Calculated properties

We ran DFT-LDA on Cd substituting for In in InBiO2 in R-3m (1 in 7) (remark: doubtful) and found that its ΔE_sub is 1.28 eV.

When a vanadium dopant on a chromium site (site 1 of 2) in Cr₃Se₄ in P1̄ (1 in 12) is calculated with HSE (remark: doubtful: it includes the strain energy of another functional's geometry), the ΔE_sub is -1.07 eV.